1. dimerized Si(100) (2×1) with a monolayer of F, one on each dimer atom, surface Si atom (bonded to F and 2 Si, and to O of the adsorbate; 1.4 Å below the adsorbate-free surface's top heavy atom) beside reacted CO2 (inserted into a surface Si-Si bond), adsorption density 0.85 nm⁻²: r2SCAN on r2SCAN+rVV10 geometries (remark: other products may be lower) Bader charge of Si (ground state) 1.64 e, Bader charge of Si (with the core hole, counting its charge) 0.90 e
2. 1 ML H(fcc)/Ru(0001), Si atom (bonded to H and N, and to 3 Ru of the surface) of intact adsorbed SiH3(NMe2), adsorption density 0.99 nm⁻²: r2SCAN on r2SCAN+rVV10 geometries Bader charge of Si (ground state) 2.31 e, Bader charge of Si (with the core hole, counting its charge) 1.29 e, adsorbate's gain of Bader electrons with the core hole (which overstates the charge transfer) 1.56
3. bare monoclinic HfO2(001), Si atom (bonded to N and 3 C; Si-N 1.75 Å, Si-C 1.86 to 1.88 Å) of intact adsorbed SiMe3(NHSiMe3), coverage 0.95 per nm²: r2SCAN on r2SCAN+rVV10 geometries (remark: the surface is metastable, as it has a lower form; at best metastable, as a reacted form is lower; a bond of the surface opens) Bader charge of Si (ground state) 2.87 e, Bader charge of Si (with the core hole, counting its charge) 2.15 e, adsorbate's gain of Bader electrons with the core hole (which overstates the charge transfer) 0.11
4. hydroxylated wurtzite ZnO(0001), with 5.6 bridging OH per nm², Si atom (in H8NSi3; bonded to 4 H and N) of reacted trisilylamine (split into H8NSi3 (on O and Zn) and H (on Zn)), coverage 0.92 per nm²: r2SCAN on r2SCAN+rVV10 geometries (remark: the slab has an unscreened polarization field; other products may be lower) Bader charge of Si (ground state) 2.71 e, Bader charge of Si (with the core hole, counting its charge) 1.92 e, adsorbate's gain of Bader electrons with the core hole (which overstates the charge transfer) 0.28
5. clean Si$_{0.5}$Ge$_{0.5}$(100)-p(2×2) with buckled dimers, surface Si atom (bonded to 3 Ge, and to C of the adsorbate; 0.4 Å below the adsorbate-free surface's top heavy atom) beside reacted InMe3 (split into CH3In (on Ge and Si), CH3 (on Ge) and CH3 (on Si)), adsorption density 0.82 nm⁻²: r2SCAN on r2SCAN+rVV10 geometries (remark: one random arrangement of the alloy; other products may be lower) Bader charge of Si (ground state) 1.05 e, Bader charge of Si (with the core hole, counting its charge) 0.01 e
6. amorphous Si$_3$N$_4$ surface bearing 4.3 F nm⁻² and 4.3 NH nm⁻², surface Si atom (bonded to 3 N, and to O of the adsorbate; 1.7 Å below the adsorbate-free surface's top heavy atom) beside reacted O3 (split into O (on N) and O2 (on Si)), adsorption density 0.86 nm⁻²: r2SCAN on r2SCAN+rVV10 geometries (remark: one small patch, and a learned potential made the glass; the surface is metastable, as it has a lower form; other products may be lower) Bader charge of Si (ground state) 3.08 e, Bader charge of Si (with the core hole, counting its charge) 3.01 e
7. 4H-SiC, (C$_{\mathrm{Si}}$–Sc$_{\mathrm{Si}}$) defect complex, 4H polytype, -1 charge state, Si site with 4 C neighbors at 1.88–1.89 Å: r²SCAN Bader charge of Si (mean over 2 atoms 4.1 Å from the defect's centre) 2.75 e, Bader charge of Si (one atom 4.5 Å from the defect's centre) 2.72 e
8. MgO(100) (clean surface), Si atom (in a molecule with no bond to the surface; bonded to N and 3 C; one of 2 alike) of intact adsorbed SiMe3(NHSiMe3), adsorption density 0.71 nm⁻²: r2SCAN on r2SCAN+rVV10 geometries Bader charge of Si (ground state) 2.87 e, Bader charge of Si (with the core hole, counting its charge) 2.15 e, adsorbate's gain of Bader electrons with the core hole (which overstates the charge transfer) 0.08
9. RuTi (Pm-3m), Si diffusing by the vacancy mechanism, on the Ru sublattice, in a pair with one Ru vacancy: r²SCAN (remark: a structure wasn't relaxed in its final electronic state) Bader charge of Si (in the lowest state) -1.33 e, magnetic moment of Si (in the lowest state) 0 μB, relaxation volume (in the lowest state) -3.4 Å³, shortest Si-Ti distance (in the lowest state) 2.67 Å, shortest Si-Ru distance (in the lowest state) 2.98 Å
10. adsorbate-free Cu (100) facet, Si atom (in SiH3; bonded to 3 H, and to 4 Cu of the surface; one of 2 alike) of reacted Si2H6 (split into 2 × SiH3 (on Cu)), adsorption density 0.99 nm⁻²: r2SCAN on r2SCAN+rVV10 geometries (remark: other products may be lower) Bader charge of Si (ground state) 1.63 e, Bader charge of Si (with the core hole, counting its charge) 0.61 e, adsorbate's gain of Bader electrons with the core hole (which overstates the charge transfer) 1.06
11. rutile GeO2 (P42/mnm), As on Ge's site next to Si on Ge's site, charge -1, atom: Si with 6 O at 1.74 to 1.87 Å, part of the defect: r²SCAN Bader charge of Si (ground state) 3.25 e
12. hydroxylated (0001) surface of α-Al$_2$O$_3$ with a bridging OH density of 15.3 nm⁻², Si atom (in a molecule with no bond to the surface; bonded to 2 H and 2 N) of intact adsorbed SiH2(NEt2)2, adsorption density 0.73 nm⁻²: r2SCAN on r2SCAN+rVV10 geometries Bader charge of Si (ground state) 2.86 e, Bader charge of Si (with the core hole, counting its charge) 2.44 e, adsorbate's gain of Bader electrons with the core hole (which overstates the charge transfer) 0.05
13. bare Ge(100), with buckled dimers (p(2×2)), Si atom (bonded to 3 Cl and Si) of intact adsorbed Si2Cl6, coverage 0.78 per nm²: r2SCAN on r2SCAN+rVV10 geometries (remark: at best metastable, as a reacted form is lower) Bader charge of Si (ground state) 1.72 e, Bader charge of Si (with the core hole, counting its charge) 1.28 e, adsorbate's gain of Bader electrons with the core hole (which overstates the charge transfer) 0.42
14. amorphous SiO2 between TiN(001) electrodes with 1.7 more O per nm², Si atom (bonded to 3 O at 1.62 to 1.68 Å and 1 Si at 2.46 Å; 1.4 Å from the defect's centre; 3.5 Å into the amorphous SiO2 from the electrode's outer plane) at an O vacancy (3.9 Å into the amorphous SiO2 from the electrode's outer plane) in a stack: r²SCAN (remark: one small model of the interface) Bader charge of Si (ground state) 2.57 e, gain of electrons on the atom with a core hole (in the bands within about 1 eV of the Fermi level) 0.03